{"formula": "Ag2GaBTe3Se", "sg": "P1, no. 1", "xc": "GGA-PBEsol", "highest Gamma-point phonon wavenumber of the calculated cell [cm⁻¹]": 525.8, "E_mix (ref. Ag2GaBSe4 and Ag2GaBTe4, both I-4) [meV atom⁻¹]": 7.735}
{"formula": "HgPb2I2Cl2", "sg": "Cm, no. 8", "xc": "r2SCAN+rVV10+SOC", "theoretical bandgap [eV]": 1.3}
{"formula": "NiSn3Pb", "sg": "C2221, no. 20", "xc": "rev-vdW-DF2", "DOS near EF (about ±0.4 eV) [states/eV per atom]": 0.512}
{"formula": "TaCu", "sg": "P4/mmm, no. 123", "xc": "r2SCAN+rVV10", "theoretical bandgap [eV]": 0.0}
{"formula": "WNi3", "sg": "P63/mmc", "xc": "EAM (force field)", "average volume per atom [Å³ per atom]": 12}
{"formula": "Al2Cu", "sg": "I41/amd, no. 141", "xc": "r²SCAN", "formation energy per atom [eV per atom]": -0.1, "experiment": "Al2Cu (I4/mcm): formation enthalpy -9.75 kcal/mol (298 K)"}
{"formula": "CsCl-type BaTe", "case": "at 6 GPa", "xc": "HSE", "theoretical minimum direct band gap [eV]": 1.497}
{"formula": "SnCd4Se5", "sg": "I-4, no. 82", "case": "+1% biaxial strain in the (001) plane", "xc": "r²SCAN", "remark": "without LO-TO splitting", "top zone-centre optical mode [cm⁻¹]": 178}